First-principles data

[r2SCAN meta-GGA] CHf6I12 (space group R-3): energy of formation = -1.0 eV/atom
[r2SCAN+rVV10] HgCdP4 (space group C2): energy of formation = -0.1 eV/atom
[r2SCAN meta-GGA] GePS (space group Pnna): energy of formation = -0.2 eV/atom
[r2SCAN+rVV10] O3SnTl (space group Pm-3m): energy of formation = -1.2 eV/atom
[HSE06 hybrid DFT] dolomite-type B2MgO6Sn: energy of formation = -2.4 eV/atom
[r2SCAN meta-GGA] CaSnO3 (space group Cmcm): energy of formation = -2.5 eV/atom
[r2SCAN meta-GGA] Mg3O16Ti9 (space group Pm): energy of formation = -3.1 eV/atom
[r2SCAN meta-GGA] CrB2 (chromium diboride) (space group P6_3/mmc): energy of formation = -0.3 eV/atom; vs experiment: CrB2 (hexagonal, P6/mmm): formation enthalpy = -125.5 kJ/mol (298 K)
[HSE06 hybrid DFT] O6Pt2Sn (space group C2/m): energy of formation = -0.8 eV/atom
[r2SCAN meta-GGA] Li4MgZr15N20 (space group P4/m): energy of formation = -1.8 eV/atom
[r2SCAN+rVV10] KCdBSe3 (space group Cc): energy of formation = -0.7 eV/atom
[r2SCANh] Mn3O12SnTi2 (space group Cmm2): energy of formation = -2.4 eV/atom